When hexagonal Sc3Pd2Mg3Si [No. 189] is calculated with PET-OMAD-S (machine-learned potential) (remark: doubtful: it relaxed to a cell whose proportions differ from the given one's by over 8%), the energy of formation is -0.52 eV per atom.

We ran PBEsol on monoclinic Mg4NbPN6 [No. 8] and found that its energy of formation is -1.01 eV per atom.

We ran PBEsol on cubic NbRhGe [No. 216] and found that its energy of formation is -0.59 eV per atom.

We ran LAK on tetragonal ordered Mg0.5Cd0.5S [No. 123] and found that its energy of formation is -1.19 eV per atom.

We ran LDA on orthorhombic Mo2NiB2 [No. 71] (remark: doubtful: it includes the strain energy of another functional's geometry) and found that its energy of formation is -0.54 eV per atom.

When hexagonal TiPdGe [No. 194] is calculated with PBEsol, the energy of formation is -0.68 eV per atom.

We ran LDA on trigonal Cs2KNb3O9 [No. 156] (remark: doubtful: it includes the strain energy of another functional's geometry) and found that its energy of formation is -2.74 eV per atom.

We ran r²SCAN on monoclinic KRbLaYTe2S2 [No. 10] and found that its energy of formation is -1.91 eV per atom.

When rhombohedral SrTiF6 [No. 166] is calculated with PET-MAD-S 1.6 (machine-learned potential), the energy of formation is -3.95 eV per atom.

When rhombohedral SrAg6F8 [No. 148] is calculated with LDA (remark: doubtful: it includes the strain energy of another functional's geometry), the energy of formation is -1.54 eV per atom.

When zinc-blende TiN is calculated with r²SCAN, the energy of formation is -1.67 eV per atom. Experimentally, TiN (Fm-3m) has a formation enthalpy of -80 kcal/mol (298 K).

When ZrRhBi [F-43m] is calculated with BLYP, the energy of formation is -0.68 eV per atom.

We ran PET-OMat-S (machine-learned potential) on hexagonal NiIr5 [No. 187] and found that its energy of formation is 0.07 eV per atom.

When monoclinic Cs2K2Cd2Te3Se [No. 5] is calculated with optB88-vdW, the energy of formation is -0.87 eV per atom.

We ran r²SCAN on hexagonal ZrNi2Sb [No. 194] and found that its energy of formation is -0.59 eV per atom.

We ran r²SCAN on tetragonal ZnInAlS4 [No. 82] and found that its energy of formation is -1.03 eV per atom.

When orthorhombic Sr2Ru4Si3Ge [No. 38] is calculated with r²SCAN, the energy of formation is -0.70 eV per atom.

We ran PBEsol on orthorhombic BaPbHf2O6 [No. 44] and found that its energy of formation is -3.06 eV per atom.

When tetragonal NbAu3 [No. 123] is calculated with PBEsol, the energy of formation is -0.14 eV per atom.

When orthorhombic Ru2CuAl3 [No. 65] is calculated with PET-OMAD-S (machine-learned potential), the energy of formation is -0.62 eV per atom.

We ran MACE-MPA-0+D3(BJ) (machine-learned potential) on BeCdGeS2O2 [C2] and found that its energy of formation is -1.31 eV per atom.

We ran PBEsol on monoclinic SnZn3Se2STe [No. 8] and found that its energy of formation is -0.46 eV per atom.

We ran r²SCAN on PtAu2Zn3 [P4/mmm] and found that its energy of formation is -0.34 eV per atom.

When rhombohedral K2AgYI6 [No. 146] is calculated with PET-MAD-S 1.6 (machine-learned potential), the energy of formation is -1.53 eV per atom.

We ran PBEsol+D3(BJ) on monoclinic ordered Al0.75In0.25Se2 [No. 8] (remark: doubtful: it includes the strain energy of another functional's geometry) and found that its energy of formation is -0.56 eV per atom.

We ran PET-OMAD-S (machine-learned potential) on rhombohedral ordered Be2Si0.5Ge0.5 [No. 166] and found that its energy of formation is 0.22 eV per atom.

We ran PET-MAD-S 1.6 (machine-learned potential) on BaPtF [R-3m] and found that its energy of formation is -2.49 eV per atom.

We ran WC on tetragonal Cd3SnSe4 [No. 121] and found that its energy of formation is -0.43 eV per atom.

When monoclinic Ru4TiO8 [No. 12] is calculated with OFR2 (remark: doubtful: it includes the strain energy of another functional's geometry), the energy of formation is -1.27 eV per atom.

When trigonal SrCrF6 [No. 149] is calculated with r²SCAN, the energy of formation is -3.33 eV per atom.

We ran SevenNet-l3i5 (machine-learned potential) on orthorhombic Ga2TaAsO8 [No. 65] and found that its energy of formation is -1.87 eV per atom.

We ran SCAN+rVV10 on monoclinic SrInS2Cl [No. 12] (remark: doubtful: it includes the strain energy of another functional's geometry) and found that its energy of formation is -1.59 eV per atom.